First-principles data

When BiScMg2O6 (space group #146) is calculated with WC, the hole eff. mass (directional harmonic avg.) is 2.175 m_e.

We ran N12 on zinc antimonate (space group #162) (remark: doubtful) and found that its hole eff. mass (directional harmonic avg.) is 3.368 m_e.

When Föppl-structure lithium peroxide (+1.5% uniaxial strain along [1-100]) is calculated with AM05 (remark: doubtful), the hole eff. mass (directional harmonic avg.) is 2.395 m_e.

We ran MS2 on WZ gallium arsenide (+3% biaxial strain in the (11-20) plane) (remark: doubtful: the gap is so narrow that the bands may be inverted) and found that its hole eff. mass (directional harmonic avg.) is 0.064 m_e. As measured, unstrained GaAs (F-43m) has a hole mass of 0.51 m_e (300 K).

We ran r2SCAN+D3(BJ) on C10H8N6 (space group #14) (remark: doubtful) and found that its hole eff. mass (directional harmonic avg.) is 3.198 m_e.

We ran HSE12s on cysteine (space group #19) (remark: doubtful) and found that its hole eff. mass (directional harmonic avg.) is 9.180 m_e.

When monoclinic zirconia (space group #14) (+6.75% shear strain between [100] and [010]) is calculated with HSE06 (remark: doubtful), the hole eff. mass (directional harmonic avg.) is 2.507 m_e.

When In2CaGeCl6 (space group #146) is calculated with MS2 (remark: doubtful), the hole eff. mass (directional harmonic avg.) is 3.768 m_e.

When PtZrHfS6 (space group #156) is calculated with N12, the hole eff. mass (directional harmonic avg.) is 0.940 m_e.

We ran PBEsol on Ca2RbCsP2 (space group #99) and found that its hole eff. mass (directional harmonic avg.) is 0.797 m_e.

We ran PBEsol on V2LuLaO8 (space group #119) (-2.4% biaxial strain in the (100) plane) (remark: doubtful) and found that its hole eff. mass (directional harmonic avg.) is 1.431 m_e.

When CrW3O12 (space group #8) is calculated with PBEsol (remark: doubtful), the hole eff. mass (directional harmonic avg.) is 1.674 m_e.

We ran LAK on AgYSSe (space group #4) (at 6 GPa) and found that its hole eff. mass (directional harmonic avg.) is 0.529 m_e.

We ran r²SCAN on In2Y3N5 (space group #71) (remark: doubtful) and found that its hole eff. mass (directional harmonic avg.) is 0.492 m_e.

We ran PBEsol+D3(BJ) on Au2CdGeS3Se (space group Cm) and found that its hole eff. mass (directional harmonic avg.) is 0.398 m_e.

When cinnabar (mercury sulfide) (space group #154) (at 1 GPa) is calculated with PBEsol+D3(BJ), the hole eff. mass (directional harmonic avg.) is 1.118 m_e.

We ran LDA on HgSe (space group P3221) (+2.4% uniaxial strain along [1-100]) and found that its hole eff. mass (directional harmonic avg.) is 1.111 m_e. Measurements on unstrained HgSe (zinc blende, F-43m) find a hole mass of 0.78 m_e.

We ran r²SCAN on Mo2MgCaN6 (space group #1) (+1% biaxial strain in the (010) plane) (remark: doubtful) and found that its hole eff. mass (directional harmonic avg.) is 1.109 m_e.

When Cu3K2CsC6 (space group #12) is calculated with vdW-DF, the hole eff. mass (directional harmonic avg.) is 1.134 m_e.

We ran r²SCAN on C14H20MnN2S10 (space group #2) and found that its hole eff. mass (directional harmonic avg.) is 1.625 m_e and its maximum local spin moment is 4.435 μB.

When Ga2Cu2S3Te (space group #5) is calculated with PBEsol+D3(BJ), the hole eff. mass (directional harmonic avg.) is 0.259 m_e.

We ran r²SCAN on LaKSiSe2S2 (space group #4) and found that its hole eff. mass (directional harmonic avg.) is 1.333 m_e.

When MgSbS2I (space group #12) is calculated with PBEsol, the hole eff. mass (directional harmonic avg.) is 0.585 m_e.

When LaNa2SbTe3S (space group #6) is calculated with PBEsol, the hole eff. mass (directional harmonic avg.) is 0.460 m_e.

When C22H12S4 (space group #2) (at 1 GPa) is calculated with r2SCAN+rVV10, the hole eff. mass (directional harmonic avg.) is 3.310 m_e.

When cubic cesium lead chloride (space group #221) is calculated with SCAN, the hole eff. mass (directional harmonic avg.) is 0.201 m_e.

When BSc3N4 (space group #44) is calculated with PBEsol, the hole eff. mass (directional harmonic avg.) is 0.689 m_e.

We ran TASK on Mg4Hg4S7Se (space group P3m1) and found that its hole eff. mass (directional harmonic avg.) is 0.487 m_e.

When SnTiBa2O6 (space group #123) (+1.8% shear strain between [001] and [110]) is calculated with WC (remark: doubtful), the hole eff. mass (directional harmonic avg.) is 1.081 m_e.

When CaGeTe2 (space group #123) is calculated with WC, the hole eff. mass (directional harmonic avg.) is 0.129 m_e.

When Al5InAs5Sb (space group #8) is calculated with r²SCAN, the hole eff. mass (directional harmonic avg.) is 0.240 m_e.

We ran PBEsol on Sr2SiGeH12 (space group #166) (-1.2% biaxial strain in the (0001) plane) (remark: doubtful) and found that its hole eff. mass (directional harmonic avg.) is 0.634 m_e.